DFT results

[r2SCAN+rVV10] hexagonal rubidium magnesium trichloride(10-10) surface in P63/mmc, hexagonal, outermost layer a half-occupied layer of Rb2Cl2, subsurface 2 Cl, from the bulk band edges: electron affinity = 1.00 eV
[r2SCAN+rVV10] monoclinic ordered Cd0.5Zn0.5Te(31-3) surface in Cm, monoclinic, outermost layer CdZnTe2, subsurface CdZnTe2, from the bulk band edges: electron affinity = 3.97 eV